Calculated properties

interstitially H-doped (101) twin boundary of C54-TiSi2, 1.24 solute atoms per nm², with a the shortest axis and c the longest / PBEsol (remark: not checked against measurements; the solute's site lies off the boundary plane) / segregation energy from the same sort of site in bulk TiSi2 (negative if bound) (most stable site): 0.10 eV